Calculations on the reaction O-H* + O-ZnCl* → (O)2Zn* + HCl (later ligand exchange; following O-H* + ZnCl2 → O-ZnCl* + HCl; the grafted Zn is bonded to one O and one OH of the surface) on hydroxylated wurtzite ZnO(0001), with 5.6 bridging OH per nm² (1.08 nm² cell) with r2SCAN+rVV10 (remark: the polar slab has an unscreened field; the saddle may be that of another motion; charges from the smooth valence density) yield a Bader partial charge q of the O reaction center in the transition state of -1.15 e, a Bader partial charge q of the H reaction center in the transition state of 0.32 e and a Bader partial charge q of the Cl reaction center in the transition state of -0.29 e. With HSE, we obtain for an added O atom (bonded to 2 Si at 1.62 Å with an angle of 155°; 8.1 Å into the Si from the interface) at interstitial O (charge 0; 8.1 Å into the Si from the interface) in a stack of SiO2-on-Si(001) system compressed by 1.5% along both in-plane axes (remark: one small model of the interface) a ground-state IAO charge of O of -0.92 e. With HSE06 (partly with r2SCAN force constants) + T-matrix and Boltzmann transport, we obtain for F on O's site in monoclinic ZrO2 (P21/c) (threefold O site, charge +1, no free-carrier scattering, 1e20 defects/cm³, axes a < b < c) (remark: the same calculation in r2SCAN missed its lab check on dopants that give free carriers; the defect's scattering is probably a little low; the host's anharmonic force constants fit less well than usual) a lattice thermal conductivity along the b axis at 300 K of 11.3 W/mK. With ωB97M-V//r2SCAN+rVV10, we obtain for the reaction As2(g) → As2* (adsorption of a growth species) on clean AlSb (110) facet (surface cell area 1.61 nm²) (remark: not checked against measurements) an energy of adsorption (negative when energetically favourable) of -1.33 eV. Calculations on a substitutional Re impurity at the Mg site (Re_Mg) in ordered Mg0.5Zn0.5O (Pmc21, orthorhombic) (chemically ordered alloy) with DD-RSH-CAM yield a zero-phonon line energy E_ZPL for capture of a hole by the defect with charge +2 of 3.25 eV, a Franck–Condon shift for hole capture at charge +2 of 1.14 eV, a mean phonon energy Eph for capture of a hole by the +2 charge state of 70 meV, a S (Huang–Rhys, lower bound) for h⁺ capture at q = +2 of 16.3, a classical hole capture barrier from the configuration coordinate diagram (initial charge +2) of 0.97 eV and a photoluminescence peak energy for radiative recombination of a valence-band hole with the defect in charge state +2 of 2.11 eV. With r2SCAN+rVV10, we obtain for a substitutional Li impurity at the As site (Li_As) in monoclinic As2Se3 (occupying 4e with 3 Se neighbours at an average 2.42 Å) a minimum Li–Se interatomic distance in charge state +2 of 2.61 Å, a Li dopant offset from the lattice site at q = +2 of 1.90 Å, a minimum Li–Se interatomic distance in charge state 0 of 2.62 Å, a Li dopant offset from the lattice site at q = 0 of 1.07 Å, a minimum Li–Se interatomic distance in charge state -2 of 2.50 Å and a Li dopant offset from the lattice site at q = -2 of 0.21 Å. Calculations on the complex formed by a substitutional F impurity at the O site and a Ga-site vacancy (F_O–V_Ga) in monoclinic Ga2O3 (4 O around the Ga site (mean 1.84 Å) and 3 Ga around the O site (mean 1.91 Å), M = 1 μ_B for charge -1, 0 μ_B for charge -2, charge -1 in its metastable form) with HISS (remark: the host also self-traps holes; such barriers missed their lab check, and real ones can be far lower) yield a Marcus barrier height for hole trapping at the defect with charge -2 of 0.08 eV. With HSE, we obtain for the complex formed by a substitutional Mn impurity at the Ga site and a substitutional O impurity at the N site (Mn_Ga–O_N) in wurtzite GaN (P63mc, hexagonal) (lowest-energy configuration for each charge state) (remark: the pair may not be bound; not checked against measurements) a ΔV_rel (q = +2, EF = EV) of 1.7 Å3, a relaxation volume of the defect with charge +2, electron chemical potential at the CBM of 13.9 Å3, a gradient of formation energy against tensile biaxial strain, (001) plane, charge +2, p-type limit (EF at VBM) of -118 meV/%, a lowest slope of formation energy vs. tensile strain among defect orientations, uniaxial stress along [100], charge +2, Fermi level at the valence band maximum of -58 meV/% and a formation energy change per unit tensile strain under [100] uniaxial stress, highest value over orientations, q = +2, EF at the valence band maximum of -3 meV/%. Calculations on a Ga atom (with a share of the trapped electrons; neighbours O at 1.87, 1.91 and 1.93 Å; nearest metal Ga at 2.49 Å; 2.54 Å from the defect) at interstitial H (charge -1; as a hydroxyl; nearest metals Ga at 2.5 Å, Zn at 2.6 Å, Zn at 2.8 Å, Zn at 2.8 Å and Ga at 3.1 Å) in amorphous GaZnO_x (Ga/Zn = 1/1) with HSE06 ΔSCF on r2SCAN geometries (remark: not checked against measurements; a learned potential made the glass; metals trap two of the electrons; includes a lasting rearrangement of the glass; without the cell's charged background, about 0.2 eV higher per unit of positive charge) yield an EB(Ga 2p) − ⟨EB(Ga 2p, defect-free film)⟩ of -0.54 eV. Calculations on the transition state in the aqueous oxidation of the Si-H bond of Si-H at a corner of a ten-atom cage cut from silicon and capped with H, as on a (111) face (a cluster model of silicon) by H2O2 with HF (3 further explicit waters, etchant at 1 mol/L, its parts already together, one-step oxidation; at this point: Si-O forms, H-O forms, Si-H breaks, O-O breaks and 4 H transfers) with B3LYP-D4/C-PCM yield a Si–H distance to the leaving group of 1.548 Å, an abs(ν_imag) of 537 cm^-1, a Si-O distance (forming bond) of 1.880 Å and an angle between the incoming and leaving groups at the reaction center of 63 deg. Calculations on layered hexagonal (held flat) AlN with Zn on 16.7% of the cation sites and Hf on 16.7% of the cation sites (clamped to the wurtzite phase's (0001) plane at +1% biaxial strain, one quasi-random Al32Zn8Hf8N48 cell) with r2SCAN+rVV10 yield an effective coordination number of nitrogen of 3.6 and a mean bond length of nitrogen atoms of 1.901 Å. Calculations on an O atom (bonded to 3 Ga; 1.72 Å from the defect) at an O vacancy (charge +2; the missing O was bonded to 3 Ga; nearest metals Ga at 1.9 Å, Ga at 1.9 Å, Ga at 2.0 Å, Ga at 3.5 Å and Ga at 3.6 Å) in amorphous In-Ga oxide (In:Ga = 1:5) with r²SCAN (remark: such values missed their lab check; a learned potential made the glass) yield a ¹⁷O quadrupolar coupling constant C_Q of 4.85 MHz and a quadrupolar asymmetry of 0.34. Calculations on H2 on CH2CHCH2-precovered Rh(211) (2.8 CH2CHCH2/nm²) (1.07 nm² surface supercell) with RPBE//rev-vdW-DF2 (remark: the same calculation in rev-vdW-DF2 missed its lab check on clean surfaces; an adsorbed state may be short-lived; it may split as it lands) yield an adsorption energy E_ads (negative = bound) of -0.04 eV and a coverage-induced change in adsorption energy from the clean surface (positive if weaker) of 0.34 eV. With r2SCAN ΔSCF on HSE06 geometries, we obtain for an O atom (bonded to 2 Si at 1.61 to 1.62 Å with an angle of 146°; 5.2 Å from the defect's centre; 6.0 Å into the amorphous SiO2 from the other interface) at an O vacancy (charge 0; 4.6 Å into the amorphous SiO2 from the interface) in a stack of SiO2 on a 4H-SiC(1-100) substrate (remark: atoms' shifts narrowly missed their lab check; one small model of the interface) an O 1s BE shift (reference: mean peak position inside the amorphous SiO2, defect absent) of 0.02 eV. With ωB97M-V/C-PCM//B3LYP-D4, we obtain for the aqueous cleavage of the Si-Si bond of SiH(OSiH3)(SiH3)-SiH3 (a cluster model of silicon's native oxide) by acid hydrolysis with H3O⁺ (1 M etchant, 3 more waters treated explicitly, associative channel, distinct from the lowest-lying path found) (remark: this method missed its lab check; probably too high, as the hydronium must stay beside the bond) a maximum Gibbs energy rise from the reactants or any minimum to a later transition state at 25 °C of 211.5 kJ/mol. Calculations on the product complex of the gas-phase protolysis Hf(N(CH3)2)3Cp + HCl → Hf(N(CH3)2)2CpCl + HN(CH3)2 (singlet spin state) with r2SCAN-D4//ωB97X-D3(BJ) (remark: not checked against measurements) yield a 298 K enthalpy referenced to the isolated reactants of -150.6 kJ/mol. With B2GP-PLYP-D3(BJ)//ωB97X-D3(BJ), we obtain for the gas-phase ion-pair formation e⁻ + BMe2(acac) → BMe2⁺ + acac⁻ + e⁻ (acac: acetylacetonato) (remark: not checked against measurements) a thermochemical threshold at 0 K of 8.83 eV. Calculations on Ta on the Sc site at the Σ5 (310)[001] symmetric tilt grain boundary of L1_2 Al3Sc (number of solute atoms per unit GB area = 0.95 nm⁻²) with RPBE (remark: not checked against measurements) yield a ΔE_seg, most stable site, referenced to the like site in bulk Al3Sc (negative for binding) of -0.44 eV. Calculations on the reaction Cu(dmap)2* → Cu(CH3N(CH3)CH2C(CH3)O)(dmap)* + H* on Al-terminated θ-CuAl2(001) precovered with 2.7 CH3CH(CH2)CH3 per nm², dmap being 1-dimethylamino-2-propoxide (1.83 nm² cell, dmap: 1-dimethylamino-2-propoxide) with r2SCAN+rVV10//rev-vdW-DF2 (remark: the same calculation in rev-vdW-DF2 missed its lab check on clean surfaces' barriers; the surface itself rearranges; the search may have missed a lower arrangement of the layer; it binds differently on the clean surface) yield a TS energy shift, covered minus clean surface, gas-referenced of 0.22 eV. Calculations on zinc blende Zn0.67Mg0.33O with S on 8.33% of the anion sites (stress-free, one quasi-random Zn32Mg16O44S4 cell) with r²SCAN (remark: the same calculation in HSE06 missed its lab check) yield a computed E_gap (counting any defect levels) of 1.85 eV. Calculations on Na-doped m-Hf0.5Zr0.5O2 (P21/c), 6.25 cat% Na, with 4.69% compensating O vacancies (stress-free, Hf15Zr15Na2O61 SQS supercell, one configuration) with r2SCAN+rVV10 yield an average clamped static dielectric constant of 17.5, a smallest eigenvalue of the static εr tensor at zero strain change of 15.0, an intermediate principal low-frequency dielectric constant at constant strain, ionic plus electronic of 18.4 and a highest principal static relative permittivity at constant strain of 19.2. With transition-state theory on PBEsol, we obtain for a single Pd atom adsorbed on Zr(0001) (remark: the same calculation in r2SCAN+rVV10 missed its lab check on barriers) a jump rate per path along the easiest diffusion direction at 25 °C of 7.1e+07 s⁻¹, a jump rate per path along the easiest diffusion direction at 100 °C of 5.9e+08 s⁻¹, a jump rate per path along the easiest diffusion direction at 250 °C of 6.6e+09 s⁻¹ and a jump rate per path along the easiest diffusion direction at 400 °C of 2.5e+10 s⁻¹. Calculations on a substitutional Ag impurity at the Y site (Ag_Y) in YAG (Y3Al5O12) with DD-RSH-CAM yield a zero-phonon line for electron capture in charge state -1 of 4.34 eV, a relaxation energy for electron capture in charge state -1 of 1.42 eV, a mean phonon energy ħω for electron capture at q = -1 of 65 meV, a Huang–Rhys factor S (lower bound, electron capture, q = -1) of 21.8, a classical barrier for nonradiative electron capture in the -1 charge state of 1.51 eV and an emission maximum assuming radiative electron capture by a center of charge -1 of 2.92 eV. Calculations on polar orthorhombic (Pca21) ZrO2 with Ca on 6.25% of the cation sites and Mo on 6.25% of the cation sites (zero external stress, single Zr28Ca2Mo2O64 SQS cell, concerted ferroelectric switching by O migration across the cation layers via Pbcm) with HSE06 on r2SCAN+rVV10 geometries yield a computed E_gap (at the transition state) of 3.22 eV. Calculations on a substitutional Li impurity at the Mg site (Li_Mg) in rock-salt MgO (charge +1, spin 1, about Cs symmetry, nucleus: O with 5 Mg at 2.12 to 2.23 Å and 1 Li at 2.31 Å, with the most spin, mean of 2 alike) with HSE (remark: HSE06, which gave the structure, may spread the hole too far) yield an a_iso(¹⁷O) of -18.2 MHz, an anisotropic ¹⁷O hyperfine coupling constant b (A∥ = a + 2b) of -47.7 MHz, a ¹⁷O NQCC of -12.4 MHz, a η_EFG of 0.03, a net spin within the atom's Voronoi cell of 0.634 electrons and an atomic s spin population ρs (PAW sphere) of 0.009 electrons. Calculations on an O atom (bonded to 1 In and 2 Ga; 2.71 Å from the defect) at an O vacancy holding one H (charge +1; as H on metal; the missing O was bonded to 1 In and 2 Ga; nearest metals Ga at 1.7 Å, Ga at 2.1 Å, In at 2.5 Å, Ga at 3.0 Å and Zn at 3.6 Å) in amorphous In-Ga-Zn-O (In:Ga:Zn = 3:2:1) with HSE06 on r2SCAN geometries (remark: such values missed their lab check; a learned potential made the glass; the sign means little, as η is near 1) yield a ¹⁷O quadrupolar coupling constant C_Q of 4.70 MHz. With TASK on r2SCAN geometries, we obtain for GaAs (space group F-43m) doped with P to 1.4×10²¹ cm⁻³ (6.25% substitution of As) (periodic dopants in charge state q = 0, undoped lattice parameters from r2SCAN, w/o SOC) (remark: the same calculation in HSE06 missed its lab check) a computed doped-minus-undoped band gap difference using the host-like band edges of 0.036 eV. Calculations on the second transition state (TS2) for breaking the Si-N bond of the Si3N4 model cluster SiF3-N(SiH3)2 with HF in water (6 further explicit waters, etchant at 1 mol/L, associative path; at this point: Si-O forms) with B3LYP-D4/C-PCM yield a Si–N distance to the leaving group of 1.766 Å, an abs(ν_imag) of 65 cm^-1, a Si-O distance (forming bond) of 2.673 Å and an angle between the incoming and leaving groups at the reaction center of 82 deg. With DD-r2SCAN, we obtain for interstitial C in alpha-Al2O3 (R-3c) (in its lowest form at each charge) (remark: a doubtful state; not checked against measurements) an acceptor level (1-/0) above Ev of 5.98 eV, a shift per unit pressure of the (0/-1) defect level measured from the valence band edge, ET − EV of 3 meV/GPa and a d(EC − ET)/dp, 0/-1 level of 47 meV/GPa. Calculations on a substitutional Si impurity at the O site (Si_O) in ordered Hf0.5Zr0.5O2 (Cmmm, orthorhombic) (occupying the 4g lattice site, which has 1 hafnium and 2 zirconium nearest neighbours at 2.10 Å on average) with r2SCAN with HSE06 band edges (remark: a charge may not be stable; the host's gap may be too narrow) yield a transition level (4-/3-) above Ev of 4.73 eV and a transition level (4-/3-) below Ec of 0.57 eV. Calculations on the complex formed by a substitutional Ge impurity at the Al site and a substitutional Hf impurity at the Al site (Ge_Al–Hf_Al) in wurtzite AlN (P63mc, hexagonal) (charge +1, spin 1/2, about C1 symmetry, nucleus: N with 2 Al at 1.87 to 1.88 Å, 1 Ge at 1.94 Å and 1 Hf at 2.05 Å, 1.94 Å from the atom with the most spin) with DD-PBE0 on HSE06 geometries (remark: this charge is never the stable one) yield an isotropic ¹⁴N hfcc of 35.3 MHz, a ¹⁴N anisotropic hyperfine constant b (A∥ = a + 2b) of 5.46 MHz and a net spin within the atom's Voronoi cell of 0.116 electrons. With r2SCAN molecular dynamics, we obtain for the recoil ejection of HfF from the surface of hydroxylated monoclinic HfO2(-111), with 2.3 terminal OH and 2.3 bridging OH per nm², then modified (OH replaced by F: 3.1 per nm²) (kick along the outward normal to the group HfF as a whole with ligands that it shared with its neighbours, which has 6 Hf-O and 1 F-Hf bonds to the surface and whose Hf lies 2.01 Å below the highest atom, 1.31 nm² cell at 0 K, one trajectory after a recoil of 20.18 eV, the departing fragment being the kicked atoms with any ligands that hung on them, less any that have broken away) (remark: may be off, as the trajectory didn't conserve energy well) a force pulling the departing fragment back at t = 11.8 fs of 7.46 eV/Å, a force pulling the departing fragment back at t = 25.3 fs of 7.66 eV/Å, a force pulling the departing fragment back at t = 38.8 fs of 5.93 eV/Å, a force pulling the departing fragment back at t = 56.8 fs of 5.12 eV/Å, a force pulling the departing fragment back at t = 75.95 fs of 5.24 eV/Å and a force pulling the departing fragment back at t = 101.45 fs of 4.09 eV/Å.